Q: What does r²SCAN+rVV10 give for the reaction SiH2CH3* → SiH* + CH4(g) (elimination from an adsorbed fragment; the group's CH3 leaves with one of its own H atoms) at the two atoms of one dimer (Si-SiH2CH3 and Si-H) on hydrogen-passivated (2×1) reconstruction of the silicon (001) surface, outside the reaction site (2.36 nm² cell)?
A: The TS distance between the C and H atoms that become bonded is 1.51 Å, the transition-state interatomic distance of the Si–C bond broken in the reaction is 2.27 Å, the transition-state interatomic distance of the Si–H bond broken in the reaction is 1.52 Å and the lower limit of the transition-state imaginary frequency is 1170 cm^-1.

Task: estimate the r²SCAN+rVV10 result for the reaction Hhfac → C5HF6O2* + H* (by C-H scission; Hhfac = hexafluoroacetylacetone (enol)) on clean Ru(0001) surface (1.01 nm² cell).
Answer: C–H separation at the saddle point for the bond that breaks 1.63 Å, TS imaginary frequency (lower bound) 902 cm^-1 and zero-point energy correction to the transition-state energy relative to the separated reactants -0.21 eV